DFT results

SrCa3O4 (C2/m)
functional: MACE-MPA-0+D3(BJ) (machine-learned potential)
remark: without LO-TO splitting
highest-frequency Γ mode without LO–TO splitting: 464 cm⁻¹